Calculated properties

crystal & space group & system & theory & remark & magnetic moment per atom [μ_B/atom] \\
\hline
MnSiO4 & Cmmm & - & DFT (PBE) & not the ground state & 0.50 \\
Co2FeMnNi4 & Pmm2 & +2% uniaxial deformation along [100] & DFT (r2SCAN) & - & 1.62 \\